First-principles data

iodine-doped 2H-MoTe2 (P63/mmc) at a doping concentration of 1.6×10²¹ cm⁻³ (6.25% of Te sites), bulk, neutral dopants in a periodic supercell, pristine r2SCAN+rVV10 lattice constants, 3m site symmetry, SOC neglected
functional: HSE06 on r²SCAN+rVV10 geometries
remark: not checked against measurements; another form is close in energy, and other methods may prefer it; its carriers are neither clearly free nor bound
E_C,K − E_CBM (undoped host): 0.175 eV
energy depth of the K valence valley under the valence band edge, undoped host: 0.054 eV
change upon doping in how far the K valence valley lies below the VBM: -0.179 eV

I-substituted 2H-MoTe2 (P63/mmc, 2.08% of Te replaced, N_I = 5.4×10²⁰ cm⁻³), bulk layered compound, periodic impurities in the neutral charge state, lattice vectors from r2SCAN+rVV10 before doping, SOC off
functional: TASK on r²SCAN+rVV10 geometries
remark: not checked against measurements
E_C,K − E_CBM (undoped host): 0.027 eV
energy depth of the K valence valley under the valence band edge, undoped host: 0.038 eV
change upon doping in how far the K valence valley lies below the VBM: -0.004 eV